- AlN, W-on-Al substitution (W<sub>Al</sub>), charge state +3, free-carrier scattering neglected, defect concentration 1 × 10²⁰ cm⁻³, T = 300 K, RTA: PBEsol (partly with r2SCAN force constants) + T-matrix and Boltzmann transport (remark: the same calculation in r2SCAN missed its lab check on dopants that give free carriers; the defect's scattering is probably a little low) phonon frequency (below which 50% of the heat is carried) 5.8 THz, phonon mean free path (below which 50% of the heat is carried) 35 nm
- decomposition of surface-bound Mo(C<sub>2</sub>H<sub>5</sub>)Br<sub>3</sub> to surface-bound Mo(C<sub>2</sub>H<sub>4</sub>)Br<sub>3</sub> and hydrogen adatom on Mo(110): r2SCAN+rVV10//rev-vdW-DF2 (remark: the same calculation in rev-vdW-DF2 missed its lab check) activation barrier from the adsorbed reactant 0.65 eV
- otherwise hydrogen-terminated 4H-SiC(11-20) surface, band of the antisymmetric deformation of SiH3 bonded to C (the lower in wavenumber of 2 such; one mode per cell) at the reacting site after the step SiH4(g) → SiH3* + H* (at two bonded surface atoms (bare Si and bare C)), slab model with a cell area of 1.1 nm²: r2SCAN+rVV10 (remark: the product may have lower forms) harmonic wavenumber 950 cm-1, harmonic wavenumber with D in place of H 682 cm-1
- ZrF<sub>4</sub> (β polymorph), (100) surface, reaction ZrH3* + F* + SiH4(g) → ZrH4* + SiH3F(g) at a top Zr atom (originally bonded to 6 F), in-plane supercell area: 1.54 nm2: RPBE//r2SCAN+rVV10 (remark: not checked against measurements) reaction energy of the ligand's uptake 1.06 eV
- W (110), bare, reaction HfCp2Me2 → Hf(C5H5)2Me* + Me* (HfCp2Me2 = bis(cyclopentadienyl)dimethylhafnium), supercell area 1.13 nm², p<sub>gas</sub> = 10 Pa: transition-state theory on rev-vdW-DF2//r2SCAN+rVV10 (remark: this method missed its lab check on sticking probabilities; the adsorbed molecule has a nearly broken bond; the product can fall back, so it assumes a further step that takes 1 s) log10 of the net rate per site in s⁻¹, ignoring competing reactions (150 °C) -11.5, log10 of the net rate per site in s⁻¹, ignoring competing reactions (250 °C) -9.1, log10 of the net rate per site in s⁻¹, ignoring competing reactions (350 °C) -7.5, log10 of the net rate per site in s⁻¹, ignoring competing reactions (450 °C) -6.3
- wet-etch step in which aqueous OH⁻ and N(CH<sub>3</sub>)<sub>4</sub>⁺ together break the Si-O bond of the SiO<sub>2</sub> model Si(OH)<sub>2</sub>F-OSiH<sub>3</sub>, extra explicit H2O: 3, etchant: 1 mol/L, preassociated, mechanism: associative: ωB97M-V/SMD//B3LYP-D4 (remark: this method missed its lab check) Gibbs energy of the reactant complex relative to the separated reactants (25 °C) -31.2 kJ/mol, Gibbs energy of the first transition state relative to the separated reactants (Si-O forms and 2 H transfers, 25 °C) 22.3 kJ/mol, Gibbs energy of the intermediate relative to the separated reactants (adduct, 25 °C) -32.0 kJ/mol, Gibbs energy of the second transition state relative to the separated reactants (Si-O breaks, 25 °C) 8.6 kJ/mol, Gibbs energy of the product complex relative to the separated reactants (25 °C) -32.3 kJ/mol
- amorphous SiO2 with 4.1 OH per nm², MoO2Cl2 adsorbed on a full inhibitor layer of benzotriazole (bound by benzotriazole + OH* → C6H4N3* + H2O; 2.1 per nm²), 1.45 nm² cell: transition-state theory on ωB97M-V//r2SCAN+rVV10 (remark: not checked against measurements; one patch of a glass that a learned potential made; the slab has a lower form; with estimated vibrations) Arrhenius activation energy of molecular desorption (400 °C) 1.05 eV, log10 of the rate constant of molecular desorption in s⁻¹ (250 °C) 7.2, log10 of the rate constant of molecular desorption in s⁻¹ (400 °C) 9.5, log10 of the rate constant of molecular desorption in s⁻¹ (550 °C) 10.9
- fluorinated α-phase Al<sub>2</sub>O<sub>3</sub>(0001) with 15.3 F per square nanometre, ligand transfer F* + Al(CH3)3 → CH3* + AlF(CH3)2, which hands CH3 to a top Al atom (originally bonded to 3 O and 3 F), in-plane supercell area: 1.37 nm2: rev-vdW-DF2//r2SCAN+rVV10 (remark: not checked against measurements; a surface atom is also pulled from its site; the product has a lower form) reaction energy (from the separated reactants to the separated products) 1.76 eV, desorption energy of the gaseous product 1.55 eV
- Si-terminated bare CoSi<sub>2</sub>(111) surface (outermost trilayer Si-Co-Si), surface Si atom (bonded to 3 Co and 3 Si, and to C of the adsorbate; level with the adsorbate-free surface's top heavy atom) beside reacted GaEt3 (split into C4H10Ga (on Co and Si) and C2H5 (on Si)), at a coverage of 0.91/nm²: r2SCAN+rVV10 (remark: other products may be lower) shortest bond length Si-Co 2.32 Å, longest bond length Si-Co 2.34 Å, shortest bond length Si-Si 2.59 Å, longest bond length Si-Si 2.60 Å, bond length Si-C (to the adsorbate) 1.91 Å
- atomic N adsorbed on Si-terminated ZrSi2(021) (axes c < a < b): RPBE//rev-vdW-DF2 (remark: the same calculation in rev-vdW-DF2 missed its lab check) formation energy (against NH3(g) and H2(g)) 0.07 eV
- F occupying the oxygen site in a-InGaZnO<sub>4</sub>, where the host O had bonds of 1.89, 2.07, 2.13 and 2.15 Å to Ga, Zn, In and Zn, respectively: HSE06 (remark: a learned potential made the glass; not checked against measurements; one site in one model) reaction energy of filling the O vacancy (negative if favourable) (from ½F2, charge 0 when empty and +1 when filled, Fermi level at the conduction band minimum) -4.33 eV, reaction energy of filling the O vacancy (negative if favourable) (from ½F2, charge +2 when empty and +1 when filled, Fermi level at the conduction band minimum) -3.90 eV
- uncharged aqueous species [Cd(SO<sub>4</sub>)(H<sub>2</sub>O)<sub>5</sub>], octahedral, singlet, ligand bound by 1 sulfuryl O; ligand, in any protonation state: sulfate: ωB97M-V/SMD//B3LYP-D4 with no outer waters Wiberg bond order from Cd to the ligand's sulfuryl O 0.13, lowest Wiberg bond order from Cd to water 0.10, highest Wiberg bond order from Cd to water 0.11